Computed values

Task: estimate the TM result for ordered In$_{2}$Si$_{0.5}$Ge$_{0.5}$STe$_{2}$ [Amm2, no. 38] (remark: doubtful: it includes the strain energy of another functional's geometry).
Answer: E$_{mix}$ (ref. In$_{2}$GeSTe$_{2}$ and In$_{2}$SiSTe$_{2}$, both I4mm) -2.970 meV/atom